revTPSS gives Mg3S2Se (P63mc) a theoretical smallest direct gap of 3.174 eV.
DFT-r2SCAN gives TlF (Fm3̄m) a theoretical band gap of 2.36 eV.